Crystal; Space group; Case; Functional; Remark; Substitution energy E_sub [eV]
Bi2SO5; Aem2; Sn substituting for Bi (8-fold site), 1 in 8; MACE-MPA-0+D3(BJ) (machine-learned potential); -; 0.30
molybdenum phosphide (MoP); P3m1; C_P defect, site fraction 1/18; PBE; -; 2.23
Co3 Ni1 Si8; Pm-3m; Ge_Si defect, site fraction 1/16; PBE; -; 0.70
lithium thiogallate (LiGaS2); R3m; Pb_Li defect, site fraction 1/7; revPBE; doubtful: it includes the strain energy of another functional's geometry; 2.34
C3 Ge1 O8; C2; Ga_C defect (site 2 of 2), site fraction 1/6; PBEsol; -; -1.51
quartz (silica); P3221; F_O defect, site fraction 1/18; r²SCAN; -; 2.74
As1 Ga2 P1; R3m; Ge_As defect (site 1 of 2), site fraction 1/8; PBEsol; -; 1.11
Ag; Fm-3m; Pd substituting for Ag, 1 in 27; r²SCAN; doubtful: it includes the strain energy of another functional's geometry; -0.22
Li2 Nb1 O6 Os1; R-3; Sb_Nb defect, site fraction 1/4; PBEsol; doubtful; 4.82
C2 Cr1 Ti1; R-3m; P_C defect, site fraction 1/14; PBE; doubtful; 0.11
Al2CS; R3m; N substituting for C, under -3.6% of biaxial strain in the (0001) plane (on the ordered crystal's own axes), 1 in 7; r²SCAN; -; -1.84
HfZr2S5Se; P3m1; As substituting for Se, 1 in 4; vdW-DF-C09; doubtful: it includes the strain energy of another functional's geometry; 2.05
C2 Si1 Zr1; R3m; N_C defect (next to 1 Si), +3.6% biaxial strain in the (0001) plane (indexed on the ordered cell), 1 in 14; PBE; doubtful: it includes the strain energy of another functional's geometry; -2.12
W2S3Se; Pmm2; Re substituting for W (site 3 of 4), 1 in 8; PBE+D3(BJ); -; 1.81
Ca1 Mo2 O8 Pb1; I-4; Nb_Mo defect (site 1 of 2), site fraction 1/4; r²SCAN+rVV10; -; -0.48
CsCl-type ScCu; -; W_Sc defect, site fraction 1/16; MACE-MPA-0 (machine-learned potential); -; 2.14
Ca2Au2Pb; P4/mbm; As substituting for Pb, 1 in 6; revPBE+D3(BJ); doubtful: it includes the strain energy of another functional's geometry; -0.14
Cs1 Rb3; Fm-3m; Ba_Cs defect, site fraction 1/8; PET-OMAD-S (machine-learned potential); -; 0.42
As2 In3 N1; P3m1; S_N defect, site fraction 1/4; SevenNet-l3i5 (machine-learned potential); -; -2.61
Co1 Fe1 Ni1; P3m1; Pt_Fe defect, site fraction 1/9; PET-OMat-S (machine-learned potential); -; -0.36
tungsten trioxide (WO3); Pmmn; Ta_W defect, doped at 1 in 8, biaxially strained by -1% in the (100) plane; PBEsol; -; -0.42
Al1 Ga2 N3; P3m1; Hg_Ga defect (site 2 of 2), site fraction 1/8; PBEsol; doubtful: it includes the strain energy of another functional's geometry; 4.92
Al4 Co1 Ni3; Im-3m; Si_Al defect, site fraction 1/16; PBEsol; -; 0.11
S1 Se3 Ta1 W1; P3m1; Sb_W defect, site fraction 1/4; MACE-MPA-0 (machine-learned potential); doubtful: it includes the strain energy of another functional's geometry; 3.29
H4 K2 N1 P1; Pm; Ba_K defect (14-fold site), site fraction 1/8; LDA; doubtful: it includes the strain energy of another functional's geometry; -0.35
Al2 Ga1 In1 N4; Pm; Ge_Al defect (site 2 of 2), site fraction 1/8; rSCAN; doubtful: it includes the strain energy of another functional's geometry; 4.35
Bi1 K2 O6 Ta1; Fm-3m; H_O defect, site fraction 1/18; PBE; doubtful; 1.98
HfNI; -; Se substituting for I in a sheet, 1 in 8; PBE; doubtful; 0.80
C2 N3 Ti5; C2/m; O_C defect, site fraction 1/6; r²SCAN+D3(BJ)-ATM; -; -3.62
Si7C; P-43m; Li substituting for Si (next to 1 C), 1 in 28; PBE; -; 0.73
Ga1 In1 Sb2; P3m1; Zn_In defect, site fraction 1/9; LDA; -; 0.21
YAl3In2N6; P3m1; O substituting for N (site 1 of 6), 1 in 24; PBE; doubtful: it includes the strain energy of another functional's geometry; -2.27